Calculated properties

1. ScInGaN3 (No. 8): PET-OMat-S (machine-learned potential) bulk modulus 139 GPa
2. HfTiC2 (No. 12): PET-OMat-S (machine-learned potential) bulk modulus 234 GPa